the (311) ZrAuZn2 surface (space group Fm-3m) was studied in DFT-r2SCAN (remark: perhaps lowered by a distortion), where its surface energy equals 1.24 J/m2.
Within DFT-r2SCAN, Bi25O38 (space group P1) is found to have a density of 8.81 g/cm³, an energy above competing phases of 29 meV/atom and a cohesive energy of 3.87 eV/atom.
Within DFT-HSE06, Ag10Si3S11 (space group P-1) is found to have a formation energy of -0.41 eV/atom.
the (011) HfZrC surface (space group Imma) was studied in DFT-r2SCAN, where its surface energy equals 2.39 J/m2.
Within DFT-r2SCAN, interstitial Ni in ThUCu4Si4 (space group P4/mmm) is found to have a binding energy of one added Ni atom of -1.20 eV, a volume that one added Ni atom takes up of 11.7 Å³ and a change of the cell's net moment with one Ni atom added of 0.00 μB.
the (0001) Na2Mg(CO3)2 surface (space group R-3) was studied in DFT-r2SCAN, where its ionization energy equals 4.97 eV.
Sr32ZrV7N32 (space group P1) was studied in DFT-r2SCAN (remark: the magnetic order is undecided), where its largest atomic moment equals 0.03 μB and its magnetisation equals 0.01 T.
the (021) Hf2Ni6Pt surface (space group C2/m) (NM calculation) was studied in DFT-r2SCAN, where its work function equals 4.19 eV.